DFT results

Crystal  Symmetry  Case  Functional  Remark  Surface energy per unit area [J/m^2]
Zr₄Ta₂C₅  C2/m, monoclinic  (110) surface plane, thickness t = 9.3 Å  BLYP  doubtful: it includes the strain energy of another functional's geometry  2.11
Bi2S2Se  Immm  (010) surface, 8.3 Å film  DFT-PBEsol  -  0.29
RhPdBi₄  P4/mmm, tetragonal  (101) surface plane, thickness t = 11.6 Å  DFT-HSE06  doubtful: it includes the strain energy of another functional's geometry  0.57
SrPb₂Te₃  P3̄m1, trigonal  (112̄0) surface plane, thickness t = 6.9 Å  SevenNet-l3i5 (machine-learned potential)  -  0.46
MgHf₃N  Cmcm, orthorhombic  (110) surface plane, thickness t = 12.5 Å  DFT-HSE06  doubtful: it includes the strain energy of another functional's geometry  2.21
CsSrBiBr₆  P312, trigonal  (112̄0) surface plane, thickness t = 7.6 Å  HISS  doubtful: it includes the strain energy of another functional's geometry  0.13
Ta2VO6  C2/m  (010) surface, 7.4 Å film  DFT-r2SCAN  -  1.10
Ta4CN  C2/m  (010) surface, 7.7 Å film  r²SCAN+D3(BJ)  -  3.80
Pb₃CdSeTe₃  Cm, monoclinic  (010) surface plane, thickness t = 8.8 Å  SevenNet-l3i5 (machine-learned potential)  -  0.18
Ba₂HgO₂Br₂  C2/m, monoclinic  (010) surface plane, thickness t = 8.5 Å  MACE-MPA-0+D3(BJ) (machine-learned potential)  -  0.58
V₄Rh  C2/m, monoclinic  (010) surface plane, thickness t = 8.3 Å  optB88-vdW  doubtful: it includes the strain energy of another functional's geometry  2.73
Y₂BiSbO₈  Cmmm, orthorhombic  (010) surface plane, thickness t = 3.6 Å  DFT-r2SCAN  -  1.01
Nb₃Ir₄Zn  P4/mmm, tetragonal  (110) surface plane, thickness t = 8.1 Å  PET-OMat-S (machine-learned potential)  -  2.37
FrHPo  Amm2, orthorhombic  (010) surface plane, thickness t = 6.2 Å  mBEEF  doubtful: it includes the strain energy of another functional's geometry  0.13
MoRh4  I4/m  (110) surface, 8.5 Å film  rev-vdW-DF2  doubtful: it includes the strain energy of another functional's geometry  2.91
Cs₃Ag₂Cl₃Br₂  I4/mmm, tetragonal  (100) surface plane, thickness t = 10.2 Å  DFT-HSE06  -  0.11
hexagonal YH₃O₃  P6₃/m, hexagonal  (0001) surface plane, thickness t = 7.0 Å  PET-OMAD-S+D3(BJ) (machine-learned potential)  -  0.91
Ti₂Co₇  Fmmm, orthorhombic  (001) surface plane, thickness t = 17.4 Å  DFT-PBEsol  -  2.66
wurtsalt ZnZrN2  P3m1  (11-20) surface, 6.5 Å film  DFT (LDA)  doubtful: it includes the strain energy of another functional's geometry  1.65
Rb3LaCl6  C2/m  (010) surface, 12.0 Å film  DFT-PBEsol  -  0.15
Mg₂LaY₂  Cmcm, orthorhombic  (001) surface plane, thickness t = 11.0 Å  r²SCAN+SOC  doubtful: it includes the strain energy of another functional's geometry  0.93
Y₂PdGa  Fm3̄m, cubic  (110) surface plane, thickness t = 5.0 Å  DFT-PBEsol  -  1.09
Ba₂P  Fd3̄m, cubic  (110) surface plane, thickness t = 11.6 Å  HISS  doubtful: it includes the strain energy of another functional's geometry  0.50
Zr₂NbCN₂  P3̄m1, trigonal  (112̄0) surface plane, thickness t = 9.6 Å  DFT-r2SCAN  -  2.71